Calculations on CH2CHCCH adsorbed on Mo(321) with optB88-vdW//rev-vdW-DF2 (remark: the same calculation in rev-vdW-DF2 missed its lab check on binding energies) yield an adsorption free energy in the harmonic approximation at 200 °C and 10 Pa of -3.32 eV, an adsorption free energy in the harmonic approximation at 300 °C and 10 Pa of -3.01 eV and an adsorption free energy in the harmonic approximation at 400 °C and 10 Pa of -2.71 eV.